Calculated properties

| compound | space group | functional | optical absorption per unit volume of a small spherical particle in water between 400 and 700 nm [μm²/μm³] | optical absorption per unit volume of a small spherical particle in water between 700 and 1350 nm [μm²/μm³] |
|---|---|---|---|---|
| Sc6IrGe2 | P-62m, no. 189 | DFT-r2SCAN | 16 | 6.4 |
| ScMg2Zn3 | P-3m1, no. 164 | DFT-r2SCAN | 15 | 3.9 |
| Sr2RhCuAl4 | Amm2, no. 38 | DFT-r2SCAN | 25 | 6.4 |
| La4Mg3 | I4/mmm, no. 139 | DFT-r2SCAN | 18 | 3.8 |
| CaPd4ZnSb2 | R-3m | DFT-r2SCAN | 23 | 6.3 |
| Zr2Ru5AlB2 | P4/mbm, no. 127 | DFT-r2SCAN | 9.1 | 6.3 |
| InSnSe2 | I4mm, no. 107 | r2SCAN+rVV10 | 10 | 4.0 |
| Ca2Pd3AlSi4 | P-4m2, no. 115 | DFT-r2SCAN | 26 | 5.7 |
| Ti5CN4 | Immm | DFT-r2SCAN | 31 | 3.9 |
| CaIn4 | Imma, no. 74 | DFT-r2SCAN | 9.8 | 1.8 |
| ScCuGa2 | Cmcm, no. 63 | DFT-r2SCAN | 15 | 5.4 |
| Ag3Au4Ga | I4/mmm, no. 139 | DFT-r2SCAN | 26 | 1.5 |
| CaNi4Ag | F-43m, no. 216 | DFT-r2SCAN | 19 | 5.1 |
| Y2ZnGa3 | Pmm2, no. 25 | DFT-r2SCAN | 16 | 7.2 |
| Sr2Pd6GaAs | R-3m, no. 166 | DFT-r2SCAN | 20 | 5.6 |
| MgPd6Sb | P4/mmm, no. 123 | DFT-r2SCAN | 15 | 3.5 |